Simulation summary

| Crystal | Space group | Functional | Result |
|---|---|---|---|
| TiTaRu2 | Fm-3m, cubic | DFT (PBE) | bulk modulus 235 GPa |
| BaSrNCl | R3m, rhombohedral | DFT (PBE) | theoretical smallest direct gap 1.528 eV |